Computed values

| compound | symmetry | case | theory | result |
|---|---|---|---|---|
| 1T-PtSe2 | P-3m1 | on the lattice of CrSe2 | DFT-PBEsol | computed Eg (direct) 0.552 eV |
| Sr2AlO3H | I4mm | - | HSE12s | computed band gap Eg 5.5 eV |
| KNaCaSn | F-43m | - | DFT-r2SCAN | ΔEf -0.4 eV per atom |
| Mg-Ir-Cu compound MgIrCu2 | P4/mmm | - | TM | V/N 13 Å3/atom |